## tetragonal zirconia, Be at the Zr position
DFT-r2SCAN results
remark: the spin is unsure; this charge state isn't settled
local moment on the Be atom (charge +4, in its PAW sphere): 0.00 μB
local moment on the Be atom (charge +3, in its PAW sphere): -0.01 μB

## rutile tin dioxide, Be at the Sn position
DFT-r2SCAN results
remark: this charge state isn't settled
local moment on the Be atom (charge +1, in its PAW sphere): -0.01 μB